* InYN2 in P4/nmm, (001) in-plane biaxial strain of +0.75%: MACE-MPA-0+D3(BJ) (machine-learned potential) energy relative to the unstrained cell 1.414 meV/atom, mean in-plane stress, positive in tension 2.165 GPa
* FeCoPt in Imm2, +1% uniaxial strain along [010]: CHGNet 0.3.0 (machine-learned potential) (remark: doubtful: it relaxed to a cell whose proportions differ from the given one's by over 8%) energy relative to the unstrained cell 0.120 meV/atom, uniaxial stress, positive in tension 0.217 GPa
* In2GaSe3, sheet, -1% uniaxial strain along a shortest lattice vector: MACE-MPA-0 (machine-learned potential) energy relative to the unstrained cell 0.586 meV/atom, uniaxial stress, positive in tension -0.544 N/m
* Al4AsSb3 in R3m, (0001) in-plane biaxial strain of +2%: PET-OMat-S+D3(BJ) (machine-learned potential) energy relative to the unstrained cell 8.113 meV/atom, mean in-plane stress, positive in tension 2.275 GPa